Simulation summary

amorphous InGaZnO4, Zn atom (with a share of the trapped electrons; neighbours O at 1.97, 2.02 and 2.07 Å; nearest metal Zn at 2.38 Å; 2.65 Å from the defect) at interstitial H (charge -1; as a hydroxyl; nearest metals Zn at 2.5 Å, Ga at 2.7 Å, Zn at 2.7 Å, In at 2.8 Å and Zn at 2.8 Å)
functional: LAK ΔSCF on r2SCAN geometries
remark: not checked against measurements; a learned potential made the glass; metals trap two of the electrons, and in HSE06 such forms are almost never as stable as charge +1; includes a lasting rearrangement of the glass; without the cell's charged background, about 0.2 eV higher per unit of positive charge
Zn 2p binding energy relative to the average for zinc in the defect-free film: 0.15 eV

reaction Ir(EtCp)(cod)* → Ir(cyclo[CCH2CH2CHCHCH2CH2CH])(EtCp)* + H* on Ir(111) precovered with 7.4 O per nm², 1.61 nm² cell, cod: 1,5-cyclooctadiene
functional: optB88-vdW//rev-vdW-DF2
remark: the same calculation in rev-vdW-DF2 missed its lab check on clean surfaces' barriers; it binds differently on the clean surface
ΔETS relative to the clean surface (gas-phase reference for both): 0.46 eV

gas-phase dissociative ionization e⁻ + BBr3(NCMe) → BBr2(NCMe) + Br⁺ + 2 e⁻, NCMe: acetonitrile
functional: PBE0-D3(BJ)//ωB97X-D3(BJ)
remark: not checked against measurements
thermochemical onset at 0 K: 14.55 eV

a-HfO2, reaction Hf-O + CH3OH → Hf-OCH3 + H-O of one molecule with one Hf-O bond, at the transition state for one representative 2.2 Å Hf–O bond, attacked Hf coordinated by 8 O, leaving O by 3 Hf at 103° and 144° to that bond
functional: r2SCAN+rVV10
remark: a learned potential made the glass; other bonds change too; the attacked bond doesn't fully break
imaginary frequency (rest of the glass fixed): 435 cm-1
d(Hf–O) between the attacked and leaving atoms: 2.32 Å
distance between the attacked Hf and the O of the molecule: 2.32 Å
separation of the migrating hydrogen from the molecule-derived oxygen: 1.08 Å
d(O_leaving–H_transferred): 1.43 Å

bare Mo(110) surface, O atom (in C8H10O2Ru; bonded to C, and to 2 Mo of the surface) of reacted tricarbonyl(2,3-dimethylbutadiene)ruthenium (split into C8H10O2Ru (on Mo) and CO (on Mo)), areal coverage of 0.89 per square nanometer
functional: RPBE ΔSCF on r2SCAN+rVV10 geometries
remark: not checked against measurements; other products may be lower
O 1s core-electron binding energy shift (ΔCEBE) relative to O attached to C in an isolated Ru(dmbd)(CO)3 molecule, after adding the adsorbate-free slab's work function: -3.30 eV

a-Si3N4 with 4.3 NH2 sites and 4.3 NH sites per nm² of surface, F atom (bonded to Si of the surface; the higher in binding energy of 2 such) of reacted F2 (split into 2 × F (on Si)), areal coverage of 0.86 per square nanometer
functional: PBEsol ΔSCF on r2SCAN+rVV10 geometries
remark: not checked against measurements; one small patch, and a learned potential made the glass; the surface is metastable, as it has a lower form; other products may be lower
F 1s binding energy shift relative to F bonded to F in gas-phase F2: -6.87 eV

elementary step Zn(C2H5)2* + * → Zn(C2H5)* + C2H5* on Cu(111)
functional: RPBE//rev-vdW-DF2
remark: it probably has a faster way to split; no saddle, as the path falls straight to the products; a reactant or product has no intact minimum
apparent barrier along the proposed path, referenced to the gas-phase reactant: 0.40 eV

hydrogenated amorphous silicon carbonitride (SiCN:H) with 39% H (modelled as Si36N22C28H54), reaction Si-H + HF → Si-F + H2 of one molecule with one Si-H bond, at one 1.5 Å bond picked for a low transition state, with the attacked Si bonded to 1 H, 2 N and 1 C, and the leaving H to 1 Si
functional: r2SCAN+rVV10
remark: this method missed its lab check on reaction energies; the glass is a bond-switching model
reaction free energy (25 °C, 1 bar of each gas, by-product in the gas phase): -1.68 eV
reaction free energy (400 °C, 1 bar of each gas, by-product in the gas phase): -1.60 eV
reaction free energy (900 °C, 1 bar of each gas, by-product in the gas phase): -1.52 eV

reaction Al(acac)(CH3)* → Al(acac)* + CH3* on Ru(0001), acac: acetylacetonate
functional: r2SCAN+rVV10//rev-vdW-DF2
remark: this method puts whole depositions too far uphill
reaction energy relative to isolated adsorbed species, without coadsorbate interactions: 0.14 eV

wurtzite ZnO (P6_3mc), silicon incorporated on the zinc sublattice, q = +2
functional: hybrid DFT (HSE06)
silicon–oxygen distance for the 4 closest oxygen neighbors: 1.67 Å
Si–O stretching force constant for the 4 nearest O neighbors: 18.3 eV/Å²

(101) surface of α-cristobalite SiO2 with 4.9 Q³ silanols/nm², band of the bend of OH bonded to Si (the higher in wavenumber of 2 such; one mode per cell) at the reacting site after the step Hf-O-H* + SiCl4 → Hf-O-SiCl3* + HCl (earlier: HfCl4 binds at O-H and loses Cl as HCl, then H2O replaces the grafted group's Cl with OH, releasing HCl (three times)), computational cell 1.6 nm² in area
functional: r2SCAN+rVV10
remark: such values missed their lab check in r2SCAN+rVV10; the product may have lower forms
band position (harmonic approximation): 1029 cm-1

Si(100)-(2×1), with one H on each dimer atom, etch step H2O2(g) → H2O (near the surface, with no covalent bond to it) + O (on its neighbour Si and the site's own Si), with the surface's Si-Si (the named bond) parted (the first reaction of H2O2 near the Si-Si back bond of (*Si)2SiF2; once the site has reacted with 1 HF), 1.18 nm² cell
functional: transition-state theory on HSE06-D3(BJ)//r2SCAN+rVV10
remark: r2SCAN+rVV10 missed its lab check on barriers; another bond may react more easily
log10 of the reaction rate per free site (s⁻¹) from the gas at 1 Torr and 25 °C: -7.8
log10 of the reaction rate per free site (s⁻¹) from the gas at 1 Torr and 250 °C: -3.6
log10 of the reaction rate per free site (s⁻¹) from the gas at 1 Torr and 600 °C: -1.1
lg(k/s⁻¹) at 25 °C, reactant already adsorbed: -1.3
lg(k/s⁻¹) at 250 °C, reactant already adsorbed: 4.4
lg(k/s⁻¹) at 600 °C, reactant already adsorbed: 7.5

Si-N bond-breaking reaction of the SiON model cluster Si(NHSiH3)(OSiH3)(OH)-NHSiH3 by acid hydrolysis with H3O⁺ as the aqueous etchant, 3 additional explicit water molecules, 1 M etchant, associative mechanism
functional: r2SCAN-D4/SMD//B3LYP-D4
remark: this method missed its lab check
ΔG of the product complex vs. separated reactants (25 °C): -28.7 kJ/mol

WC (P-6m2)
functional: PBEsol + non-self-consistent spin-orbit coupling on rescaled r2SCAN geometries
remark: not checked against measurements
bulk Sharvin conductance per unit area in the [1-210] direction at 300 K: 0.298 ×10¹⁵ S/m²

alpha-Al2O3, defect pair of a hydrogen interstitial and a vacancy on the oxygen sublattice, charge 0, spin 1/2, about C1 symmetry, nucleus: Al with 5 O at 1.85 to 2.07 Å, 2.72 Å from the atom with the most spin
functional: PBEsol on HSE06 geometries
remark: this charge is never the stable one; the isotropic part lacks core polarization
²⁷Al isotropic hyperfine coupling constant: 343 MHz
axial hyperfine coupling constant b of ²⁷Al with A∥ = a + 2b: 15.7 MHz

cluster of 4 W atoms on Ag(111), unreacted adsorbed state
functional: DFT-PBEsol
remark: the same calculation in r2SCAN+rVV10 missed its lab check
energy of the heaped or upright form less the flat-lying form: 0.27 eV

single As-for-Si substitution 1.6 Å under the mixed Ni–Si termination of NiSi(010), unit cell with b < a < c
functional: BEEF-vdW on rescaled rev-vdW-DF2 geometries
remark: the same calculation in rev-vdW-DF2 missed its lab check on pure metals; metastable, as a structure with a displaced host atom lies lower
As-on-Si defect formation energy E_f (chemical potentials: gas-phase AsH3 − 3/2 H2 for As, elemental solid for Si): 0.00 eV
ΔE_seg (this site minus the equivalent site at 5.0 Å depth): -0.02 eV

transition state for gas-phase oxidative addition of Si2H6 to Ru(CH2CHCHCH2)(CO)2 to give Ru(CH2CHCHCH2)(SiH3)2(CO)2, on the singlet potential energy surface
functional: ωB97X-D3(BJ)
modulus of the imaginary frequency ω‡: 341 cm-1
Hirshfeld charge of the first reactant fragment: 0.06 e

InP (F-43m), Te replacing P at the coherent twin interface with (111) twin plane, twinned by rotation, not reflection, net charge +1
functional: r2SCAN (VASP)
tellurium Bader net charge at the nearest site to the fault plane: -0.6 e
distance from Te on the site closest to the fault plane to its nearest In neighbor: 2.866 Å
Te off-site displacement (site nearest the fault plane): 0.01 Å
Q_Bader(Te), far from the fault: -0.6 e
d_min(Te–In) far from the fault: 2.865 Å
Te off-site displacement (far from the fault plane): 0.01 Å

two-atom system of uncharged H and Mn in free space, lowest electronic state found, head-on collision, vs. center-of-mass energy
functional: scalar-relativistic PBE0
remark: not checked against measurements
r_min(E = 1000 eV): 0.1502 Å
r_min(E = 3000 eV): 0.0733 Å

RhCp(CO)2 adsorbed on Rh(111)
functional: rev-vdW-DF2
shortest Rh_ads–Rh_surf distance: 2.64 Å
minimum adsorbate–surface C–Rh distance: 1.93 Å
maximum Rh-C bond length within the adsorbate: 2.31 Å
max. C-C bond length (adsorbate): 1.44 Å
d_C–O of the adsorbed species: 1.18 Å

non-crystalline In–Ga–Zn oxide with [In]:[Ga]:[Zn] = 10:1:1, O atom (bonded to 3 In and 1 Zn; 3.14 Å from the defect) at an O vacancy holding one H (charge +1; as H on metal; the missing O was bonded to 4 In; nearest metals In at 2.2 Å, In at 2.2 Å, In at 2.5 Å, In at 3.1 Å and Zn at 3.4 Å)
functional: HSE06 on r2SCAN geometries
remark: such values missed their lab check; a learned potential made the glass
¹⁷O quadrupole coupling constant (C_Q): 2.26 MHz

hydrogenated amorphous silicon nitride (a-SiN:H, 20 at.% H, Si44N62H26 supercell), one NH3 molecule, most stable site in a single supercell, center 2.24 Å from the nearest unperturbed host atom, shortest guest–host distance d(N–Si) = 1.83 Å
functional: r2SCAN on r2SCAN+rVV10 geometries
remark: not checked against measurements; the glass is a bond-switching model; bonds of the glass change; for the intact gas, which may also react with the glass
energy of solution from the gas phase (negative if energetically favourable): -0.86 eV

TiN(111), with a full layer of O in the places of the next N, and H on one O in three, reaction O-H* + SiMe3(NMe2) → O-SiMe3* + HNMe2 (SiMe3(NMe2) = (dimethylamino)trimethylsilane), 0.93 nm² cell, gas at 10 Pa
functional: transition-state theory on rev-vdW-DF2//r2SCAN+rVV10
remark: this method missed its lab check on sticking probabilities; a higher saddle may lie on the way
log10 of the site-normalised net rate (s⁻¹) at 150 °C, parallel reactions not considered: -10.3
log10 of the site-normalised net rate (s⁻¹) at 250 °C, parallel reactions not considered: -9.1
log10 of the site-normalised net rate (s⁻¹) at 350 °C, parallel reactions not considered: -8.3
log10 of the site-normalised net rate (s⁻¹) at 450 °C, parallel reactions not considered: -7.8